Computed values

Within MS0, the (11-20) surface plane of C4Hf2MoNb (space group R3m) (8.0 Å film) is found to have a near-Fermi-level density of states (DOS, window half-width ≈ 0.2 eV) of 0.324 states/eV per atom. Within BEEF-vdW, Al2Co (space group P4/mmm) is found to have a near-Fermi-level density of states (DOS, window half-width ≈ 0.4 eV) of 0.465 states/eV per atom. Cd2Mg2S3Se (space group Cm) was studied in PBEsol, where its E_f equals -1.0 eV/atom. Substitutional Au on the Pd site (Au_Pd) (next to 7 Mg, 6 Pd and 1 Sn) in Mg5Pd6Sn (space group P2/m) (1 in 12) was studied in WC, where its near-Fermi-level density of states (DOS, window half-width ≈ 0.4 eV) equals 0.367 states/eV per atom. Within PBEsol, the (1 0 0) surface plane of Cl5Cs2MoO (space group I4mm) (7.2 Å film) is found to have a net magnetization of 0.1 μB per atom. Within PBEsol, the (10-10) surface plane of Hf6NiSe2 (space group P-62m) (12.7 Å film) is found to have a surface energy γ of 1.4 J m-2. Within vdW-DF, Al5SrZn2 (space group Immm) (remark: doubtful: it includes the strain energy of another functional's geometry) is found to have an E_f of -0.2 eV/atom. Within r2SCAN+SOC, the (1 1 0) surface plane of Pt2ScY (space group Fm-3m) (9.5 Å film) is found to have a work function of 3.3 eV. Within r2SCAN, Sc3InCr2O12 (space group Amm2) is found to have an average nearest-neighbor distance around Sc (CN = 6) of 2.141 Å. Within r2SCAN+D3(BJ)-ATM, a neutral O vacancy (site 2 of 3) in Ta2O5 (space group Cmcm) (42-atom cell, O-rich) is found to have a formation energy E_f of 6.0 eV. Within MACE-MPA-0 (machine-learned potential), C3Ta3W (space group R3m) is found to have an elastic constant C44 of 15.29 GPa, a VRH Poisson's ratio of 0.410, a speed of sound (longitudinal, polycrystalline) of 4.980 km s⁻¹, a transverse sound velocity v_t of the polycrystalline aggregate of 1.941 km s⁻¹ and a Debye temperature (elastic) of 285.8 K. Ca5S4Se (space group C2/m) was studied in PBEsol, where its mean atomic volume equals 23 A^3/atom.